[r²SCAN] As2BaPd (space group Cmcm, No. 63): number of 5p electrons per barium atom in filled states = 6.0, normalized first moment of the occupied Ba 5p projected density of states about E_F = -13.38 eV, number of 4d electrons per palladium atom in filled states = 9.2, normalized first moment of the occupied Pd 4d projected density of states about E_F = -3.33 eV, number of 4s electrons per arsenic atom in filled states = 1.8, normalized first moment of the occupied As 4s projected density of states about E_F = -10.81 eV
[r²SCAN] Au2SnZr (space group P4/mmm, No. 123): number of 5d electrons per gold atom in filled states = 9.6, normalized first moment of the occupied Au 5d projected density of states about E_F = -4.79 eV, number of 4d electrons per zirconium atom in filled states = 3.2, normalized first moment of the occupied Zr 4d projected density of states about E_F = -2.36 eV, number of 5s electrons per tin atom in filled states = 1.5, normalized first moment of the occupied Sn 5s projected density of states about E_F = -7.69 eV
[r2SCAN+U] Cr2Mg2O7 (space group C2/m, No. 12): number of 3d electrons per chromium atom in filled states = 3.9, chromium 3d band centre (filled states only, valence band top at zero) = -4.47 eV, number of 2p electrons per oxygen atom in filled states = 4.9, oxygen 2p band centre (filled states only, valence band top at zero) = -3.65 eV
[r²SCAN] Ba2In4GaSn3 (space group P-4m2): number of 4s electrons per gallium atom in filled states = 1.4, normalized first moment of the occupied Ga 4s projected density of states about E_F = -5.66 eV, number of 4p electrons per gallium atom in filled states = 2.2, normalized first moment of the occupied Ga 4p projected density of states about E_F = -2.58 eV, number of 5s electrons per tin atom in filled states = 1.4, normalized first moment of the occupied Sn 5s projected density of states about E_F = -7.64 eV
[r2SCAN+rVV10] C18H30Cl2O2P2PtS2 (space group P-1, No. 2): number of 3p electrons per chlorine atom in filled states = 5.4, chlorine 3p band centre (filled states only, valence band top at zero) = -2.67 eV
[r²SCAN] GaRuTi (space group I4mm, No. 107): number of 3d electrons per titanium atom in filled states = 2.8, normalized first moment of the occupied Ti 3d projected density of states about E_F = -2.31 eV, number of 4d electrons per ruthenium atom in filled states = 7.4, normalized first moment of the occupied Ru 4d projected density of states about E_F = -2.89 eV, number of 4s electrons per gallium atom in filled states = 1.1, normalized first moment of the occupied Ga 4s projected density of states about E_F = -7.55 eV
[r²SCAN] Ho2OsGe2 (space group C2/m): number of 5d electrons per holmium atom in filled states = 2.1, normalized first moment of the occupied Ho 5d projected density of states about E_F = -2.59 eV, number of 5d electrons per osmium atom in filled states = 7.1, normalized first moment of the occupied Os 5d projected density of states about E_F = -2.56 eV, number of 4s electrons per germanium atom in filled states = 1.3, normalized first moment of the occupied Ge 4s projected density of states about E_F = -9.29 eV
[r2SCAN+rVV10] Br5Cs2SeTa (space group I4mm, No. 107): number of 5p electrons per cesium atom in filled states = 6.0, cesium 5p band centre (filled states only, valence band top at zero) = -6.99 eV, number of 5d electrons per tantalum atom in filled states = 3.5, number of 4p electrons per selenium atom in filled states = 4.5, selenium 4p band centre (filled states only, valence band top at zero) = -1.10 eV, number of 4p electrons per bromine atom in filled states = 5.4
[r2SCAN+U] Cs2BaV3F12 (space group C2/m): number of 5p electrons per cesium atom in filled states = 6.0, normalized first moment of the occupied Cs 5p projected density of states about E_F = -9.05 eV, number of 5p electrons per barium atom in filled states = 5.9, normalized first moment of the occupied Ba 5p projected density of states about E_F = -13.18 eV, number of 3d electrons per vanadium atom in filled states = 3.1, normalized first moment of the occupied V 3d projected density of states about E_F = -2.92 eV
[r²SCAN] AgCa3Pd (space group P21/c, No. 14): number of 4d electrons per palladium atom in filled states = 9.7, normalized first moment of the occupied Pd 4d projected density of states about E_F = -2.97 eV, number of 4d electrons per silver atom in filled states = 9.9, normalized first moment of the occupied Ag 4d projected density of states about E_F = -5.14 eV
[r²SCAN] S2Sc4Si (space group Cmcm, No. 63): number of 3d electrons per scandium atom in filled states = 2.0, normalized first moment of the occupied Sc 3d projected density of states about E_F = -2.38 eV, number of 3p electrons per silicon atom in filled states = 3.4, normalized first moment of the occupied Si 3p projected density of states about E_F = -2.29 eV, number of 3p electrons per sulfur atom in filled states = 4.7, normalized first moment of the occupied S 3p projected density of states about E_F = -5.43 eV
[r2SCAN+U] AgCl6MgV (space group P-31c, No. 163): number of 4d electrons per silver atom in filled states = 9.9, silver 4d band centre (filled states only, valence band top at zero) = -1.57 eV, number of 3d electrons per vanadium atom in filled states = 3.4, vanadium 3d band centre (filled states only, valence band top at zero) = -2.06 eV, number of 3p electrons per chlorine atom in filled states = 5.6, chlorine 3p band centre (filled states only, valence band top at zero) = -2.74 eV
[r2SCAN+rVV10] Ni2RhTe3 (space group P21/m, No. 11): number of 5p electrons per tellurium atom in filled states = 4.2, normalized first moment of the occupied Te 5p projected density of states about E_F = -3.86 eV
[r²SCAN] MgScSn4 (space group I4/mcm, No. 140): number of 3d electrons per scandium atom in filled states = 1.9, normalized first moment of the occupied Sc 3d projected density of states about E_F = -1.69 eV, number of 5s electrons per tin atom in filled states = 1.6, normalized first moment of the occupied Sn 5s projected density of states about E_F = -7.03 eV, number of 5p electrons per tin atom in filled states = 2.8, normalized first moment of the occupied Sn 5p projected density of states about E_F = -2.55 eV
[r2SCAN+rVV10] H2O7Ti3 (space group C2/m, No. 12): number of 3d electrons per titanium atom in filled states = 2.0, titanium 3d band centre (filled states only, valence band top at zero) = -2.81 eV, number of 2p electrons per oxygen atom in filled states = 4.9, oxygen 2p band centre (filled states only, valence band top at zero) = -2.14 eV, number of 1s electrons per hydrogen atom in filled states = 0.3, hydrogen 1s band centre (filled states only, valence band top at zero) = -5.77 eV
[r²SCAN] Y2RuPdC (space group P4/mmm): number of 4d electrons per yttrium atom in filled states = 1.9, normalized first moment of the occupied Y 4d projected density of states about E_F = -2.33 eV, number of 4d electrons per ruthenium atom in filled states = 7.1, normalized first moment of the occupied Ru 4d projected density of states about E_F = -2.43 eV, number of 4d electrons per palladium atom in filled states = 9.3, normalized first moment of the occupied Pd 4d projected density of states about E_F = -2.79 eV
[r2SCAN+rVV10] C12H26Cl2N2O4Pd (space group P-1): number of 2p electrons per nitrogen atom in filled states = 3.7, nitrogen 2p band centre (filled states only, valence band top at zero) = -5.99 eV, number of 1s electrons per hydrogen atom in filled states = 0.7, hydrogen 1s band centre (filled states only, valence band top at zero) = -5.63 eV, number of 4d electrons per palladium atom in filled states = 8.8, palladium 4d band centre (filled states only, valence band top at zero) = -1.37 eV
[r²SCAN] Fe4Ge2Lu (space group Pnnm, No. 58): number of 4s electrons per germanium atom in filled states = 1.4, normalized first moment of the occupied Ge 4s projected density of states about E_F = -9.54 eV, number of 4p electrons per germanium atom in filled states = 3.3, normalized first moment of the occupied Ge 4p projected density of states about E_F = -3.64 eV
[r²SCAN] LaSbP2 (space group Cm): number of 5d electrons per lanthanum atom in filled states = 2.0, number of 4f electrons per lanthanum atom in filled states = 0.2, normalized first moment of the occupied La 4f projected density of states about E_F = -1.89 eV, number of 5s electrons per antimony atom in filled states = 1.6, normalized first moment of the occupied Sb 5s projected density of states about E_F = -9.81 eV, number of 5p electrons per antimony atom in filled states = 2.8
[r2SCAN+rVV10] La2Se6Tl3Y (space group C2/m, No. 12): number of 4d electrons per yttrium atom in filled states = 1.7, number of 4p electrons per selenium atom in filled states = 4.6, selenium 4p band centre (filled states only, valence band top at zero) = -2.28 eV
[r2SCAN+U] AgAuNi2O4 (space group P-6m2, No. 187): number of 4d electrons per silver atom in filled states = 9.6, normalized first moment of the occupied Ag 4d projected density of states about E_F = -3.88 eV, number of 3d electrons per nickel atom in filled states = 8.1, normalized first moment of the occupied Ni 3d projected density of states about E_F = -3.42 eV, number of 5d electrons per gold atom in filled states = 9.3, normalized first moment of the occupied Au 5d projected density of states about E_F = -3.91 eV
[r²SCAN] AsLa2Pd4Sb3 (space group P-4m2, No. 115): number of 5s electrons per antimony atom in filled states = 1.5, normalized first moment of the occupied Sb 5s projected density of states about E_F = -10.01 eV, number of 5p electrons per antimony atom in filled states = 3.4, normalized first moment of the occupied Sb 5p projected density of states about E_F = -3.52 eV, number of 4s electrons per arsenic atom in filled states = 1.7, normalized first moment of the occupied As 4s projected density of states about E_F = -11.19 eV
[r²SCAN] Y2O2Te (space group Fddd): number of 4d electrons per yttrium atom in filled states = 1.4, yttrium 4d band centre (filled states only, valence band top at zero) = -3.76 eV, number of 2p electrons per oxygen atom in filled states = 4.9, oxygen 2p band centre (filled states only, valence band top at zero) = -3.86 eV, number of 5s electrons per tellurium atom in filled states = 1.7, tellurium 5s band centre (filled states only, valence band top at zero) = -10.42 eV
[r2SCAN+U+rVV10] Cl2I4MoTl2 (space group P-1, No. 2): number of 6s electrons per thallium atom in filled states = 2.0, thallium 6s band centre (filled states only, valence band top at zero) = -3.92 eV, number of 6p electrons per thallium atom in filled states = 0.9, number of 4d electrons per molybdenum atom in filled states = 4.7, molybdenum 4d band centre (filled states only, valence band top at zero) = -2.77 eV, number of 5p electrons per iodine atom in filled states = 5.1